Relaxed structures from a DFT study of interstitial K in YAl3N4 (Cm)

They can include metastable forms and reference structures, such as a clean host or a free molecule. Learned potentials proposed many of the starting structures, and made any amorphous part.

A periodic cell (Al27KN36Y9, charge -2, atomic moments summing to 0.5 μB), relaxed in r2SCAN with forces of up to 0.16 eV/Å left:
73
Lattice="0 -9.8123 0 9.1326 0 5.0285 -8.6343 -4.9061 5.0669" pbc="T T T"
Y 0.079 -0.101 0.218
N 0.105 -5.001 1.107
N 0.146 -8.144 1.372
N 0.227 -1.785 1.684
Al 1.839 -4.925 1.882
Al 1.94 -7.957 2.022
Al -1.683 -1.657 2.146
Al 2.172 -1.666 2.128
Al -1.569 -8.072 2.197
Al -1.455 -5.019 2.203
N -1.929 -9.782 2.771
N -1.587 -3.336 2.92
N -1.317 -6.565 3.334
Al 0.24 -3.006 3.342
N 4.72 -1.595 3.256
N 4.701 -8.159 3.398
N 4.58 -4.845 3.467
N 1.012 -4.706 3.618
N 1.66 -7.508 3.786
K 0.377 -9.594 3.935
N 1.761 -2.025 3.923
N -4.495 -9.741 4.046
N -4.592 -6.482 3.955
N -4.453 -3.252 4.039
N 7.17 -3.25 3.967
N 7.247 -9.792 4.082
N 7.043 -6.477 4.066
Al 0.36 -6.345 4.195
Al 6.287 -1.62 4.345
Al -5.331 -11.391 4.52
Al -5.449 -8.153 4.452
Al 6.247 -8.14 4.465
Al 6.181 -4.864 4.512
Al -5.436 -4.84 4.52
Y 2.87 -4.774 4.908
Y -2.46 -9.843 4.965
Y -2.352 -3.189 5.021
Y 3.28 -8.078 5.102
Y -2.677 -6.495 5.084
Y 3.518 -11.435 5.244
Al 0.63 -11.794 5.589
N 5.813 -1.721 6.228
N -2.504 -8.211 6.349
N 5.841 -7.986 6.345
N -5.75 -11.361 6.422
N -2.677 -11.392 6.431
N -5.756 -8.186 6.406
N 3.245 -6.362 6.359
N 5.946 -4.956 6.417
N -2.463 -4.815 6.405
N -5.798 -14.651 6.523
N 3.456 -9.7 6.501
N 3.391 -3.392 6.479
N 0.093 -6.46 6.607
N 0.071 -9.874 6.923
N 0.099 -12.942 7.095
Al 4.934 -6.428 7.069
Al 5.246 -9.705 7.202
Al -0.845 -8.17 7.203
Al 5.127 -3.361 7.159
Al -0.82 -4.838 7.301
Al -1.097 -11.345 7.364
Al -4.028 -8.197 7.444
Al -4.011 -14.633 7.457
Al -4.126 -11.4 7.522
Al 1.949 -9.839 7.542
Al 1.867 -6.469 7.544
Al 1.998 -13.032 7.656
N 2.04 -8.12 8.514
N 2.222 -11.408 8.591
N 2.02 -4.875 8.656
Y 0.493 -11.564 9.868
Y 0.504 -8.143 10.066

A periodic cell (Al54KN72Y18, charge -2, atomic moments summing to 0.5 μB), relaxed in r2SCAN:
145
Lattice="-6.4205 -3.2708 -10.0826 -5.9223 -11.4476 0.0128 -11.8446 6.5415 0.0256" pbc="T T T"
Y -18.349 -9.832 -10.051
Y -12.261 -1.674 -10.05
Y -12.194 -4.931 -9.98
Y -18.205 0.014 -10.049
Y -18.235 3.155 -9.889
N -9.728 -5.023 -8.88
N -12.284 -9.903 -8.79
N -9.648 -8.327 -8.755
N -18.165 -1.689 -8.814
N -9.673 -1.482 -8.791
N -12.212 -13.127 -8.663
N -18.116 -8.185 -8.729
N -12.217 -6.642 -8.708
N -21.335 -4.892 -8.728
N -18.131 -4.908 -8.725
N -15.428 -0.101 -8.747
N -12.265 -0.017 -8.727
N -21.376 -8.194 -8.603
N -15.424 -3.322 -8.647
N -12.123 -3.262 -8.636
N -15.51 -9.807 -8.548
N -15.483 -6.523 -8.544
N -18.084 1.482 -8.396
Al -16.395 -1.77 -8.116
Al -10.578 -9.868 -8.049
Al -16.427 -8.17 -7.965
Al -10.468 -6.639 -8.002
Al -22.268 -6.399 -8.01
Al -16.435 -4.919 -7.974
Al -10.57 0.036 -7.995
Al -16.192 1.515 -7.983
Al -8.098 -4.97 -7.89
Al -10.324 -3.238 -7.9
Al -19.799 -1.848 -7.827
Al -7.98 -1.561 -7.827
Al -13.72 -9.81 -7.627
Al -19.578 -8.189 -7.599
Al -13.7 -6.547 -7.623
Al -19.643 -4.954 -7.645
Al -13.634 -3.283 -7.587
Al -13.704 -0.047 -7.601
N -8.036 -6.697 -7.161
N -8.403 -3.276 -7.229
Al -18.039 -0.025 -6.768
N -13.604 -11.483 -6.668
N -19.601 -3.343 -6.667
N -13.54 1.622 -6.68
N -13.588 -8.163 -6.635
N -19.435 -6.567 -6.647
N -13.526 -4.925 -6.623
N -13.636 -1.652 -6.561
N -17.166 -1.744 -6.366
N -10.677 -12.49 -6.273
N -11.146 -9.657 -6.195
N -16.551 0.981 -6.21
N -16.975 -8.182 -6.102
N -10.965 -6.489 -6.099
N -16.993 -4.9 -6.113
K -6.048 -3.142 -6.13
N -11.078 -0.023 -6.115
N -11.04 -3.249 -6.001
Al -11.936 -11.319 -5.686
Al -17.963 -3.296 -5.676
Al -11.946 -8.067 -5.626
Al -17.846 -6.542 -5.602
Al -11.896 -4.891 -5.582
Al -11.931 1.624 -5.636
Al -11.976 -1.661 -5.546
Y -9.25 -9.812 -5.077
Y -8.882 -6.489 -5.09
Y -8.978 -3.36 -5.053
Y -15.339 -1.491 -5.123
Y -15.048 -8.151 -5.013
Y -20.883 -6.479 -4.981
Y -15.046 -4.838 -5.042
Y -9.13 -0.049 -5.027
Y -14.911 1.643 -4.904
Al -5.924 -5.41 -4.574
N -8.932 -11.373 -3.657
N -8.983 -8.139 -3.741
N -14.944 -6.481 -3.688
N -14.955 -3.155 -3.748
N -8.937 -1.702 -3.693
N -8.97 1.63 -3.72
N -12.266 -8.136 -3.591
N -18.154 -6.512 -3.561
N -9.115 -4.934 -3.602
N -18.151 -3.211 -3.552
N -14.877 -0.047 -3.616
N -6.315 0.005 -3.627
N -12.252 1.637 -3.599
N -14.898 3.338 -3.613
N -12.305 -4.883 -3.54
N -12.195 -1.635 -3.527
N -6.431 -3.373 -3.163
Al -13.235 -6.512 -2.95
N -6.362 -6.475 -3.037
Al -13.253 -3.224 -2.979
Al -7.252 1.633 -2.98
Al -7.328 -8.148 -2.89
Al -19.089 -4.844 -2.892
Al -7.267 -1.682 -2.851
Al -13.174 -0.039 -2.944
Al -13.185 3.302 -2.921
Al -7.528 -4.863 -2.658
Al -10.476 -8.134 -2.618
Al -16.415 -6.511 -2.577
Al -4.588 -3.323 -2.59
Al -16.392 -3.231 -2.576
Al -10.433 -1.671 -2.596
Al -4.561 0.005 -2.643
Al -10.463 1.631 -2.624
Al -10.569 -4.901 -2.536
Al -16.321 0.048 -2.435
N -10.37 -9.8 -1.671
N -4.435 -1.605 -1.67
N -10.269 0.003 -1.653
N -10.348 3.265 -1.636
N -10.414 -6.557 -1.543
N -16.341 -4.882 -1.539
N -4.317 -4.871 -1.532
N -10.356 -3.239 -1.53
N -16.233 -1.64 -1.546
N -7.918 -8.175 -1.059
N -13.823 -6.535 -1.1
N -13.792 -3.289 -1.113
N -13.71 -0.014 -1.083
N -7.782 1.627 -1.113
N -13.681 3.286 -1.054
N -7.791 -1.626 -0.984
N -1.86 0.021 -1.042
N -7.994 -4.905 -0.858
Al -2.83 -1.643 -0.682
Al -8.779 -9.798 -0.616
Al -14.686 -4.899 -0.587
Al -14.634 -1.63 -0.579
Al -8.668 -0.007 -0.587
Al -14.602 1.628 -0.554
Al -8.709 3.229 -0.638
Al -8.815 -6.561 -0.468
Al -8.758 -3.227 -0.449
Y -5.955 -8.263 -0.055
Y -11.778 -0.061 -0.074
Y -5.917 -4.953 -0.04
Y -11.889 -3.285 0.018

A periodic cell (Al27KN36Y9, atomic moments summing to 0.6 μB), relaxed in r2SCAN with forces of up to 0.34 eV/Å left:
73
Lattice="0 -9.8123 0 9.1326 0 5.0285 -8.6343 -4.9061 5.0669" pbc="T T T"
N 0.178 -8.219 1.228
N 0.184 -1.647 1.231
N 0.238 -4.934 1.279
N 2.818 -6.562 1.576
N 2.82 -3.303 1.577
N 2.754 -9.838 1.695
Al 1.797 -8.195 2.128
Al 1.846 -4.932 2.134
Al 1.8 -1.671 2.131
Al -1.285 -8.248 2.337
Al -1.261 -4.937 2.309
Al -1.283 -1.626 2.337
Al 4.536 -6.59 2.522
Al 4.539 -3.28 2.523
Al 4.41 -9.843 2.646
N -1.269 -6.577 3.232
N -1.27 -3.297 3.233
N -1.175 -9.843 3.337
N 4.777 -4.935 3.441
N 4.607 -8.19 3.584
N 4.608 -1.681 3.587
N -4.546 -13.058 4.037
N 1.232 -8.174 3.966
N -4.546 -6.623 4.035
N 1.287 -4.932 4.006
N 1.233 -1.692 3.968
N -4.47 -9.84 4.05
Al 0.374 -9.84 4.434
Al 0.276 -6.575 4.364
Al 6.417 -4.933 4.367
Al 0.276 -3.29 4.365
Al 6.287 -8.21 4.457
Al 6.288 -1.657 4.459
Al -5.337 -11.357 4.742
Al -5.336 -8.324 4.744
Y -2.572 -6.621 5.04
Al -5.152 -4.935 4.983
Y 3.366 -4.938 5.007
Y -2.571 -3.252 5.041
Y -2.534 -9.843 5.076
Y 3.103 -11.52 5.205
Y 3.104 -8.167 5.202
N -0.48 -6.532 6.19
N -0.482 -3.336 6.191
N -3.085 -4.937 6.286
N -2.739 -11.457 6.407
N -0.036 -9.843 6.401
N -2.736 -8.227 6.408
N 6.187 -4.935 6.374
N 3.368 -9.843 6.482
N 6.099 -8.254 6.454
N 3.61 -6.494 6.454
N 3.612 -3.382 6.455
N 6.099 -1.614 6.456
K 1.289 -4.932 6.688
Al 5.383 -6.571 7.046
Al -1.346 -4.936 7.027
Al 5.385 -3.3 7.047
Al -0.982 -11.503 7.07
Al -0.979 -8.179 7.07
Al 5.112 -9.841 7.162
Al 1.91 -9.843 7.694
Al 2.973 -6.566 8.138
Al 2.973 -3.309 8.14
N 2.288 -11.51 8.623
N 2.289 -8.178 8.625
N -1.434 -11.533 8.948
N -1.43 -8.144 8.948
N -1.505 -4.933 8.903
N 2.444 -4.938 8.857
Y 0.56 -11.434 9.958
Y 0.56 -8.244 9.96
Y 0.545 -4.932 9.963

A periodic cell (Al54KN72Y18, atomic moments summing to 0.7 μB), relaxed in r2SCAN with forces of up to 0.14 eV/Å left:
145
Lattice="-6.4205 -3.2708 -10.0826 -5.9223 -11.4476 0.0128 -11.8446 6.5415 0.0256" pbc="T T T"
Y -18.185 -9.804 -10.012
Y -18.199 -6.594 -10.012
Y -18.179 -3.261 -10.025
Y -12.385 -1.637 -10.02
Y -18.184 0.073 -10.03
N -12.216 -13.058 -8.78
N -12.206 -9.853 -8.779
N -12.236 -6.595 -8.752
N -18.164 -4.933 -8.709
N -9.589 -4.882 -8.664
N -12.259 -3.312 -8.726
N -18.137 -1.6 -8.731
N -12.2 0.021 -8.694
N -18.125 1.742 -8.723
N -15.464 -9.813 -8.636
N -18.132 -8.189 -8.623
N -9.575 -8.153 -8.576
N -15.488 -6.556 -8.617
N -15.514 -3.279 -8.624
N -9.565 -1.634 -8.648
N -15.479 0.021 -8.582
N -21.349 -8.192 -8.447
N -21.36 -4.936 -8.377
Al -10.539 -6.529 -7.974
Al -10.541 -3.278 -8.021
Al -16.448 -1.623 -7.968
Al -10.482 0.008 -7.987
Al -10.552 -13.1 -7.941
Al -10.533 -9.816 -7.942
Al -16.403 -8.184 -7.922
Al -16.438 -4.921 -7.947
Al -16.452 1.659 -7.912
Al -7.819 -4.867 -7.7
Al -19.655 -1.614 -7.651
Al -7.775 -1.636 -7.658
Al -13.68 -9.826 -7.639
Al -13.703 -6.583 -7.619
Al -13.728 -3.313 -7.584
Al -13.686 0.062 -7.594
Al -19.586 -8.171 -7.488
Al -19.586 -4.926 -7.52
N -7.72 -6.505 -6.798
N -13.582 -11.46 -6.661
N -7.676 -3.269 -6.671
N -19.538 -3.234 -6.729
N -13.482 -1.608 -6.716
N -13.574 -8.214 -6.645
N -13.612 -4.975 -6.613
N -19.465 -6.534 -6.523
N -13.566 1.652 -6.525
N -11.108 -3.289 -6.165
N -11.109 -9.825 -6.12
N -16.946 -8.161 -6.053
N -11.094 -6.539 -6.136
N -17.035 -4.895 -6.102
N -5.216 -1.66 -6.127
N -17.025 -1.609 -6.108
N -11.027 0.021 -6.121
N -17.025 1.635 -6.079
Al -6.178 -6.506 -5.705
Al -18 -3.271 -5.659
Al -11.898 -1.62 -5.677
Al -11.976 -11.454 -5.605
Al -11.942 -8.181 -5.597
Al -11.974 -4.935 -5.623
Al -6.081 -3.296 -5.611
Al -11.913 1.66 -5.567
Al -17.86 -6.528 -5.52
Y -14.971 -1.64 -5.22
Y -9.12 -9.901 -5.052
Y -9.112 -6.488 -5.056
Y -9.194 -3.206 -5.085
Y -14.998 -8.079 -4.971
Y -15.108 -4.742 -4.99
Y -3.284 -1.77 -5.049
Y -9.105 0.044 -5.02
Y -15.103 1.485 -4.933
N -6.892 -6.564 -3.88
N -9.372 -8.198 -3.821
N -18.728 -3.267 -3.835
N -9.149 -11.584 -3.722
N -9.105 -4.8 -3.736
N -8.927 -1.616 -3.706
N -8.991 1.685 -3.691
N -12.383 -8.149 -3.556
N -14.928 -6.409 -3.638
N -12.216 -4.914 -3.56
N -6.301 -3.317 -3.556
N -14.715 -3.142 -3.571
N -12.041 -1.637 -3.595
N -14.661 -0.128 -3.578
N -6.374 0.002 -3.578
N -14.869 3.168 -3.632
N -18.158 -6.502 -3.484
N -12.147 1.668 -3.53
K -16.94 -1.623 -3.447
Al -7.713 -8.189 -3.078
Al -7.43 -11.433 -3.024
Al -7.395 -4.928 -3.036
Al -12.972 -3.234 -3.031
Al -7.256 -1.661 -2.951
Al -12.924 -0.017 -3.014
Al -13.242 -6.494 -2.894
Al -7.315 1.639 -2.928
Al -13.171 3.283 -2.898
Al -10.676 -8.177 -2.6
Al -10.498 -4.904 -2.594
Al -4.52 -3.316 -2.567
Al -10.352 -1.637 -2.565
Al -4.644 -0.027 -2.6
Al -10.424 1.682 -2.559
Al -16.373 -6.482 -2.519
Al -15.382 -3.304 -1.923
Al -15.357 0.02 -1.938
N -10.453 -9.821 -1.597
N -10.376 -6.535 -1.618
N -10.352 -3.268 -1.587
N -4.459 -1.673 -1.605
N -10.338 0.013 -1.613
N -10.305 3.309 -1.58
N -4.245 -4.89 -1.494
N -16.099 -4.927 -1.401
N -7.926 -8.183 -1.171
N -15.947 -1.63 -1.231
N -7.855 -4.927 -1.127
N -7.87 -1.655 -1.086
N -1.997 0.043 -1.145
N -7.87 1.618 -1.062
N -13.702 -6.592 -0.985
N -13.702 3.365 -1.008
N -13.77 -3.33 -0.911
N -13.753 0.055 -0.92
Al -8.817 -9.803 -0.606
Al -8.758 -6.539 -0.608
Al -8.729 -3.296 -0.571
Al -2.846 -1.587 -0.59
Al -8.732 -0.014 -0.561
Al -8.715 3.255 -0.533
Al -2.725 -4.715 -0.364
Al -14.577 -5.078 -0.271
Y -5.97 -11.41 -0.072
Y -5.956 -8.18 -0.084
Y -5.903 -4.938 -0.051
Al -14.471 -1.641 -0.113
Y -5.946 -1.663 0.009

A periodic cell (Al27KN36Y9, charge +1), relaxed in r2SCAN with forces of up to 0.24 eV/Å left:
73
Lattice="0 -9.8123 0 9.1326 0 5.0285 -8.6343 -4.9061 5.0669" pbc="T T T"
Y 0.051 -6.637 0.259
N 0.105 -1.641 1.191
N 0.146 -4.883 1.418
N 0.262 -8.34 1.727
Al 1.889 -1.671 1.895
Al 1.961 -4.708 2.045
Al -1.669 -8.23 2.202
Al 2.161 -8.152 2.15
Al -1.581 -4.807 2.223
Al -1.449 -1.688 2.299
N -1.976 -6.541 2.801
N -1.448 -9.806 3.174
N 4.79 -8.177 3.159
Al 0.379 -9.636 3.281
N -1.294 -3.281 3.341
N 4.734 -4.908 3.371
N 4.636 -1.6 3.451
N 1.119 -11.273 3.637
N 1.709 -4.241 3.801
N -4.606 -9.827 3.948
N -4.573 -13.046 3.98
N -4.659 -6.492 3.958
K 0.272 -6.225 4.01
N 7.092 -3.239 4.05
N 1.593 -8.437 4.113
Al 6.4 -8.205 4.241
Al 0.397 -3.081 4.239
Al 6.28 -4.903 4.438
Al -5.48 -11.454 4.527
Al -5.439 -8.152 4.488
Al -5.476 -4.856 4.46
Al 6.238 -1.61 4.495
Y 2.92 -11.384 4.912
Y -2.686 -6.582 4.907
Y -2.631 -9.805 5.01
Y -2.631 -13.073 5.104
Y 3.688 -8.179 5.073
Y 3.314 -4.821 5.1
Al 0.93 -8.369 5.837
N 5.857 -8.334 6.18
N -2.441 -5.022 6.317
N 5.833 -4.747 6.33
N -2.448 -11.376 6.387
N 3.216 -9.807 6.398
N -5.728 -8.108 6.396
N -2.589 -8.147 6.371
N 3.392 -6.565 6.393
N -5.752 -4.898 6.448
N 3.286 -3.099 6.389
N -5.788 -11.384 6.527
N 0.118 -3.235 6.499
N 5.958 -1.629 6.451
N 0.221 -6.784 6.74
N 0.135 -9.68 6.879
Al 4.976 -9.904 7.092
Al 5.211 -6.467 7.149
Al -0.76 -4.981 7.115
Al 4.97 -3.169 7.096
Al -0.78 -11.402 7.201
Al -1.052 -8.15 7.349
Al -3.986 -11.376 7.432
Al -3.975 -4.973 7.409
Al 1.851 -13.039 7.499
Al -4.069 -8.151 7.5
Al 2.053 -6.547 7.629
Al 1.981 -9.866 7.737
N 2.028 -4.862 8.484
N 2.109 -8.184 8.576
N 1.972 -11.491 8.66
N -1.372 -4.95 8.953
N -1.336 -11.443 9.075
Y 0.478 -8.236 9.998
Y 0.54 -14.658 10.069

A periodic cell (Al27KN36Y9, atomic moments summing to 0.5 μB), relaxed in r2SCAN with forces of up to 0.22 eV/Å left:
73
Lattice="0 -9.8123 0 9.1326 0 5.0285 -8.6343 -4.9061 5.0669" pbc="T T T"
Y 0.076 -6.644 0.246
N 0.118 -1.692 1.155
N 0.152 -4.887 1.406
N 0.266 -8.341 1.72
Al 1.875 -1.67 1.896
Al 1.963 -4.7 2.036
Al -1.675 -8.225 2.165
Al 2.181 -8.17 2.168
Al -1.58 -4.813 2.207
Al -1.448 -1.738 2.246
N -1.958 -6.539 2.771
N -1.509 -9.862 3.022
N 4.759 -8.169 3.2
Al 0.315 -9.606 3.281
N -1.294 -3.301 3.338
N 4.73 -4.91 3.391
N 4.615 -1.595 3.466
N 1.076 -11.251 3.634
N 1.71 -4.218 3.793
K 0.316 -6.226 3.922
N -4.588 -13.042 3.972
N -4.503 -9.815 4.002
N -4.572 -6.486 4.007
N 7.293 -6.54 4.025
N 1.643 -8.461 4.079
N 7.094 -3.235 4.079
Al 0.389 -3.073 4.228
Al 6.367 -8.202 4.27
Al -5.452 -11.419 4.526
Al -5.38 -8.145 4.499
Al -5.458 -4.876 4.467
Al 6.276 -4.901 4.453
Al 6.218 -1.616 4.508
Y 2.897 -11.367 4.923
Y -2.561 -6.597 4.93
Y -2.461 -9.753 5.015
Y -2.654 -13.073 5.088
Y 3.624 -8.189 5.147
Y 3.301 -4.832 5.107
Al 0.579 -8.383 5.624
N 5.847 -8.323 6.177
N -2.457 -4.999 6.325
N 5.832 -4.742 6.334
N -2.447 -11.371 6.383
N 3.311 -9.874 6.439
N -5.738 -8.105 6.403
N -2.641 -8.136 6.428
N 3.424 -6.531 6.442
N -5.754 -4.905 6.448
N 3.272 -3.112 6.381
N 5.955 -1.668 6.434
N -5.787 -11.382 6.534
N 0.118 -3.228 6.528
N 0.189 -6.757 6.751
N 0.137 -9.672 6.935
Al 5.053 -9.916 7.125
Al -0.778 -4.959 7.128
Al 4.955 -3.174 7.087
Al -0.785 -11.403 7.228
Al 5.226 -6.455 7.176
Al -3.986 -11.371 7.439
Al -1.089 -8.126 7.381
Al -3.988 -4.967 7.421
Al 1.864 -13.034 7.521
Al -4.108 -8.151 7.519
Al 2.017 -6.561 7.599
Al 1.985 -9.828 7.685
N 2.03 -4.869 8.502
N 2.172 -8.175 8.566
N 1.996 -11.457 8.655
N -1.394 -4.947 8.964
Y 0.517 -8.272 9.947
Y 0.526 -14.682 10.075

A periodic cell (Al54KN72Y18, atomic moments summing to 0.5 μB), relaxed in r2SCAN:
145
Lattice="-6.4205 -3.2708 -10.0826 -5.9223 -11.4476 0.0128 -11.8446 6.5415 0.0256" pbc="T T T"
Y -18.175 -9.813 -10.045
Y -12.221 -1.613 -9.991
Y -12.327 -11.519 -9.894
N -9.698 -1.751 -8.856
N -15.588 -9.62 -8.8
N -9.48 -8.103 -8.763
N -12.266 -6.592 -8.766
N -18.183 -8.15 -8.73
N -9.629 -4.973 -8.722
N -18.114 -4.862 -8.748
N -12.25 -3.314 -8.712
N -18.12 -1.558 -8.74
N -15.392 -0.041 -8.685
N -18.132 1.705 -8.732
N -12.204 -9.823 -8.644
N -21.36 -8.209 -8.645
N -15.503 -6.506 -8.563
N -21.374 -4.866 -8.581
N -15.487 -3.224 -8.569
N -12.112 0.044 -8.645
N -12.141 -13.209 -8.413
Al -16.313 1.506 -8.114
Al -10.401 -9.608 -8.041
Al -16.489 -8.105 -7.996
Al -10.56 -6.551 -8.028
Al -16.427 -4.868 -7.98
Al -10.528 -3.315 -8.011
Al -16.424 -1.618 -7.985
Al -22.133 -6.546 -7.95
Al -10.322 0.062 -7.915
Al -13.916 -9.693 -7.824
Al -7.951 -5.04 -7.796
Al -8.076 -1.673 -7.838
Al -19.628 -1.623 -7.651
Al -19.609 -8.194 -7.602
Al -13.722 -6.503 -7.621
Al -19.564 -4.861 -7.616
Al -13.728 -3.24 -7.621
Al -13.616 0.019 -7.586
N -14.338 -11.413 -7.215
N -7.912 -3.358 -6.993
Al -6.066 -3.364 -6.939
N -13.598 -8.177 -6.669
N -7.727 -6.555 -6.692
N -19.466 -6.518 -6.689
N -19.425 -3.245 -6.661
N -13.604 -4.855 -6.635
N -13.551 -1.618 -6.627
N -13.635 1.659 -6.57
N -17.058 1.545 -6.36
N -10.63 -9.123 -6.284
K -12.03 -11.127 -6.159
N -11.132 -6.334 -6.183
N -16.998 -8.174 -6.115
N -16.98 -4.891 -6.118
N -11.004 -3.187 -6.112
N -4.937 -2.081 -6.065
N -16.984 -1.608 -6.125
N -11.079 0.045 -6.017
Al -11.927 -7.993 -5.693
Al -6.086 -6.536 -5.709
Al -17.839 -6.529 -5.632
Al -11.968 -4.774 -5.62
Al -17.842 -3.246 -5.614
Al -11.935 -1.591 -5.585
Al -11.983 1.643 -5.554
Y -9.233 -6.561 -5.078
Y -9.005 -3.226 -5.067
Y -9.057 -0.082 -5.073
Y -15.282 1.744 -5.068
Y -9.028 -9.751 -5.021
Y -15.052 -8.226 -5.021
Y -20.801 -6.546 -4.962
Y -15.061 -4.883 -5.01
Y -15.057 -1.573 -5.03
Al -6.085 -1.883 -4.582
N -9.011 -11.44 -3.673
N -8.925 -8.128 -3.651
N -14.894 -6.558 -3.705
N -8.988 -4.879 -3.74
N -14.955 -3.218 -3.679
N -14.952 0.097 -3.716
N -8.923 1.554 -3.706
N -12.231 -8.182 -3.624
N -18.185 -6.532 -3.6
N -6.297 -6.473 -3.595
N -12.274 -4.858 -3.587
N -18.167 -3.247 -3.564
N -9.111 -1.652 -3.598
N -14.91 3.276 -3.619
N -12.308 -1.608 -3.54
N -12.214 1.656 -3.536
N -6.33 -0.249 -3.373
N -6.358 -3.153 -3.227
Al -13.18 -6.536 -2.96
Al -13.245 0.048 -2.966
Al -7.238 -8.117 -2.92
Al -19.125 -4.884 -2.933
Al -7.31 -4.873 -2.938
Al -13.247 -3.238 -2.945
Al -7.236 1.58 -2.92
Al -13.187 3.256 -2.94
Al -10.478 -8.168 -2.636
Al -16.382 -6.549 -2.609
Al -10.484 -4.868 -2.618
Al -16.424 -3.243 -2.572
Al -7.556 -1.629 -2.641
Al -16.406 0.038 -2.567
Al -10.435 1.605 -2.6
Al -4.494 -3.24 -2.466
Al -10.579 -1.626 -2.535
Al -4.536 -0.031 -2.549
N -10.368 -9.793 -1.66
N -10.364 -6.53 -1.678
N -16.272 -4.92 -1.608
N -4.41 -4.893 -1.578
N -10.405 -3.283 -1.553
N -10.281 3.264 -1.646
N -16.355 -1.608 -1.532
N -4.354 -1.613 -1.541
N -10.357 0.029 -1.545
N -13.709 -6.537 -1.086
N -7.88 -4.872 -1.095
N -13.835 -3.248 -1.087
N -13.8 0.007 -1.104
N -1.869 0.02 -1.108
N -7.768 1.614 -1.056
N -13.707 3.287 -1.079
N -7.786 -8.149 -1.03
N -7.972 -1.626 -0.861
Al -8.754 -9.805 -0.655
Al -8.765 -6.502 -0.638
Al -14.634 -4.927 -0.606
Al -14.692 -1.604 -0.591
Al -2.773 -1.627 -0.581
Al -14.634 1.67 -0.582
Al -8.657 3.255 -0.618
Al -8.812 -3.286 -0.474
Al -8.764 0.049 -0.465
Y -5.95 -4.959 -0.026
Y -17.731 -4.836 0.019
Y -11.925 -3.244 0.02
Y -5.922 -1.649 -0.001
Y -11.886 0.052 0.013
Y -11.774 3.317 -0.04

A periodic cell (Al27KN36Y9, charge +1), relaxed in HSE06 with forces of up to 0.14 eV/Å left:
73
Lattice="0 -9.8123 0 9.1326 0 5.0285 -8.6343 -4.9061 5.0669" pbc="T T T"
Y -0.091 -6.593 0.091
Y -0.09 -3.221 0.091
N 0.18 -4.907 1.349
N 0.359 -8.24 1.386
N 0.359 -1.576 1.386
K -1.954 -9.808 1.612
Al 2.134 -8.164 1.979
Al 2.134 -1.646 1.98
Al 1.9 -4.905 2.069
Al -1.245 -4.907 2.518
Al -0.292 -8.159 3.065
Al -0.293 -1.655 3.064
N 4.626 -8.174 3.203
N 4.627 -1.638 3.202
N 4.748 -4.906 3.358
N -1.009 -6.514 3.542
N -1.008 -3.301 3.542
N -4.72 -9.808 3.817
N -0.813 -9.814 3.782
N -4.618 -6.572 3.9
N 7.145 -6.569 3.946
N -4.617 -3.231 3.9
N 7.145 -3.237 3.945
N 7.197 -9.808 3.965
N 1.321 -8.099 4.005
N 1.411 -4.904 3.992
N 1.322 -1.71 4.004
Al 6.174 -8.17 4.331
Al 6.175 -1.635 4.331
Al -5.458 -4.903 4.377
Al 6.311 -4.903 4.436
Al -5.551 -11.443 4.451
Al -5.553 -8.175 4.45
Al 0.535 -6.407 4.693
Al 0.535 -3.401 4.693
Y -2.699 -9.813 4.9
Al 0.726 -9.812 4.938
Y 3.316 -8.107 5.001
Y -2.668 -6.558 4.971
Y -8.498 -4.908 5.022
Y 3.321 -4.906 5.024
Y -2.667 -3.248 4.97
Y 3.316 -1.702 5.001
N 5.412 -8.207 6.145
N 5.412 -1.597 6.143
N 2.821 -9.812 6.207
N -2.545 -11.404 6.284
N -2.545 -8.218 6.282
N -2.509 -4.903 6.295
N 3.196 -6.499 6.369
N -5.701 -4.905 6.385
N 3.199 -3.311 6.371
N -5.75 -11.394 6.457
N -5.749 -8.227 6.456
N 6.004 -4.904 6.503
N 0.083 -6.527 6.597
N 0.082 -3.278 6.596
N 0.034 -9.808 6.735
Al 4.556 -9.809 6.963
Al 4.941 -6.575 7.046
Al 4.944 -3.231 7.047
Al -0.917 -11.442 7.173
Al -0.918 -8.175 7.173
Al -0.888 -4.903 7.168
Al -4.011 -4.906 7.35
Al -4.012 -11.402 7.398
Al -4.011 -8.223 7.397
Al 1.822 -13.073 7.534
Al 1.821 -6.549 7.535
Al 1.711 -9.812 7.651
N 2.037 -4.904 8.479
N 1.915 -11.472 8.588
N 1.914 -8.151 8.586
